In$_3$AlGa$_2$N$_6$ [P31m, no. 157] was studied in DFT-PBE, where its electron effective mass equals 0.08 m0.
Within DFT-PBE, ordered Hf$_{0.5}$Zr$_{0.5}$O$_2$ [Pban, no. 50] is found to have an electron effective mass of 0.86 m0.
Experimentally, GaSe (phase not stated) has an electron mass of 0.17 m_e (in the basal plane, direct-gap conduction band minimum). delta-gallium monoselenide was studied in r2SCAN+D4, where its electron effective mass equals 0.13 m0.
Within PBEsol+D3, CaMgC$_4$ [Cm, no. 8] is found to have an electron effective mass of 0.50 m0.
An isolated sheet of ordered AlSe$_{0.5}$S$_{0.5}$ [P6$_3$mc, no. 186] (number of layers: 1) was studied in optB88-vdW, where its electron effective mass equals 0.55 m0.
Within PBE+D3(BJ), InAgCl4 [P-1] is found to have an electron effective mass of 0.47 m0.
Ag$_2$As$_2$S$_3$TeSe$_2$ [Cm, no. 8] was studied in DFT-r2SCAN (remark: doubtful), where its electron effective mass equals 0.18 m0.
YScAl$_2$O$_6$ [R32, no. 155] was studied in RPBE, where its electron effective mass equals 3.47 m0.
Within DFT-PBE, ZrSi4GeN8 [I-4] is found to have an electron effective mass of 0.46 m0.
Within PBE+U, ordered ZnTe$_{0.25}$Se$_{0.75}$ [P-43m, no. 215] is found to have an electron effective mass of 0.09 m0.
Within DFT-PBEsol, LuYO$_3$ [Cm, no. 8] is found to have an electron effective mass of 1.06 m0.
PbSiCS [R3m, no. 160] was studied in DFT-r2SCAN, where its electron effective mass equals 0.27 m0.